Simulation summary

Q: What does r²SCAN give for ordered In0.25Ga0.5Al0.25P [P-42m]?
A: The mean electronic relative permittivity is 8.922 and the long-wavelength refractive index (mean over directions) is 2.987.

Task: estimate the PBEsol result for CoO2Pt [R-3m] (under an applied pressure of 10 GPa).
Answer: volume 9.7 Å³ per atom

Task: estimate the r²SCAN result for Ge2Hf3SiW3 [P-62m] (lattice parameters set to Ti3W3Ge2Si values).
Answer: lowest optical phonon at the zone centre (negative if imaginary) 101.9 cm⁻¹

Q: What does PBEsol give for V2CSi [Pmn21]?
A: The resistivity at 300 K is 33.9 μΩ cm.

Task: estimate the r²SCAN result for ordered Sr0.25Ca0.75Te [Cmmm].
Answer: static permittivity 11.5

Task: estimate the CAM-B3LYP result for cadmium(II) oxide [I4/m].
Answer: lowest optical phonon at the zone centre (negative if imaginary) 45.27 cm⁻¹

Q: What does r²SCAN give for Mg4CuAg3Sb4 [P-43m]?
A: The bulk modulus is 68 GPa.

Task: estimate the MACE-MPA-0 (machine-learned potential) result for Co4Mo [I4/m].
Answer: bulk modulus 225 GPa

Q: What does HSE06 give for Cr3Si-type Nb3Rh (biaxial ε_∥ = +1%, (111) plane)?
A: The calculated band gap is 0.00 eV.
As measured, unstrained Nb3Rh (A15, Pm-3n) has a band gap of 0 eV (a metal, no gap).

Task: estimate the r²SCAN result for ordered BeCd0.5Zn0.5Se2 [P3m1] (remark: without LO-TO splitting).
Answer: top optical phonon 542 cm⁻¹

Task: estimate the PBEsol result for MgPd6Y [P4/mmm].
Answer: energy of formation -0.65 eV per atom

Task: estimate the HSE12s result for Cs4Ag2CuAuTe4 [Imm2].
Answer: hole mass (harmonic mean over directions) 0.198 m_e and energy of mixing from Cs2AgAuTe2 and Cs2AgCuTe2 in the P-6m2 structure -2.730 meV/atom